1. GaHSiSr (P3m1): PBEsol C33 65.83 GPa, C44 44.40 GPa, polycrystalline Poisson's ratio ν (Hill average) 0.179, vL (polycrystal) 5.199 km/s, speed of sound (shear waves, polycrystal) 3.250 km/s, Debye temperature (elastic) 406.4 K
2. AlBaGeH (P3m1), +1.6% uniaxial strain along [0001]: PBEsol C33 62.46 GPa, C44 40.84 GPa, E_strain 0.823 meV per atom, axial stress under uniaxial loading (tensile positive) 0.859 GPa, polycrystalline Poisson's ratio ν (Hill average) 0.189, vL (polycrystal) 4.625 km/s
3. tetragonal silicon(IV) sulfide, -1.5% biaxial strain in the (001) plane: PBEsol C33 51.93 GPa, C44 34.66 GPa, E_strain 0.665 meV per atom, mean biaxial stress (tension positive) -0.315 GPa, polycrystalline Poisson's ratio ν (Hill average) 0.217, vL (polycrystal) 4.782 km/s
4. BInPSb (P3m1): PBEsol C33 205.6 GPa, C44 33.82 GPa, polycrystalline Poisson's ratio ν (Hill average) 0.245, HV (empirical estimate) 7.165 GPa, vL (polycrystal) 5.112 km/s, speed of sound (shear waves, polycrystal) 2.969 km/s
5. PbSb2O6-type SrSb2O6 (P-31m): PBEsol C33 102.8 GPa, C44 40.83 GPa, polycrystalline Poisson's ratio ν (Hill average) 0.291, vL (polycrystal) 5.470 km/s, speed of sound (shear waves, polycrystal) 2.970 km/s, Debye temperature (elastic) 403.9 K
6. AlGaIn2Sb4 (P-42m): LDA C33 75.00 GPa, C44 33.96 GPa, polycrystalline Poisson's ratio ν (Hill average) 0.281, HV (empirical estimate) 3.990 GPa, vL (polycrystal) 3.957 km/s, speed of sound (shear waves, polycrystal) 2.186 km/s
7. HfTiC2 (P4/mmm): r2SCAN C33 522.4 GPa, C44 183.6 GPa, free-carrier plasma energy averaged over all directions 3.586 eV, basal-plane Drude plasma energy ħω_p 3.521 eV, c-axis Drude plasma frequency 3.713 eV, bulk resistivity × MFP, directional mean 26.80 10⁻¹⁶ Ω m²
8. CdH2O2 (P-3m1), +1% biaxial strain in the (0001) plane: PBE+D3(BJ) C33 53.61 GPa, C44 18.02 GPa, E_strain 0.792 meV per atom, mean biaxial stress (tension positive) 1.414 GPa, polycrystalline Poisson's ratio ν (Hill average) 0.285